{"formula": "Dy2Ge6Se9", "sg": "R-3m", "xc": "r2SCAN with the gap of HSE06, with independent particles", "imaginary part of the film's refractive index at 365 nm": 3.27, "Re(ñ) of the film at 365 nm": 2.64}
{"formula": "ScHf4Ir3Pt2Sn2Bi2Te", "sg": "Imm2", "xc": "r2SCAN with the gap of HSE06, with independent particles", "imaginary part of the film's refractive index at 365 nm": 2.51, "Re(ñ) of the film at 365 nm": 4.05}
{"formula": "O2 Te1 Ti2", "sg": "C2", "xc": "r2SCAN+U, with independent particles", "imaginary part of the film's refractive index at 365 nm": 1.04, "Re(ñ) of the film at 365 nm": 2.73}
{"formula": "Sc2RuAl", "sg": "Fm-3m", "xc": "r2SCAN, with independent particles", "imaginary part of the film's refractive index at 365 nm": 2.84, "Re(ñ) of the film at 365 nm": 3.25}